DFT results

| Crystal | Space group | Theory | Result |
|---|---|---|---|
| Ga3La2Ge4 | Cmce, orthorhombic | r2SCAN meta-GGA | atomic volume 21.2 Å³ per atom |
| PbLiRbBr4 | P21/m, monoclinic | r2SCAN+rVV10 | bromine 4p band centre (filled states only, valence band top at zero) -1.33 eV |